Calculated properties

HfZr3TiN5 in I4mm, substitutional oxygen on the nitrogen site (next to 1 Hf, 1 Ti and 4 Zr), 10% O; PBEsol+DMFT; maximum PM-phase persistent d-shell moment 0.200 Bohr magnetons; largest instantaneous d-shell magnetic moment 1.474 Bohr magnetons
SrPt2CuSi2 in P-3m1, (10-10) surface plane, 10.8 Å film; HSE; calculated band gap 0.00 eV
Ir3Co in Pmmm, neutral cobalt-on-iridium antisite (next to 2 Co and 10 Ir), 32-atom cell, Ir-rich; r2SCAN+rVV10 (remark: doubtful: it includes the strain energy of another functional's geometry); ΔEf 0.15 eV
KRh2P2 in I4/mmm, (101) surface, 7.4 Å film; LDA; average DOS within approximately ±0.2 eV of the Fermi level 0.704 states/eV per atom